r²SCAN gives BaHfS3 (Pnma) a frequency of the highest phonon mode of 434 cm^-1, a phonon band center of 168 cm^-1, a Debye temperature from the first moment of the phonon density of states of 323 K, a width of the largest phonon bandgap of 68 cm^-1, a zero-point energy of 31.3 meV per atom and a specific heat capacity at constant volume c_V (T = 298 K) of 0.282 kJ/(kg K).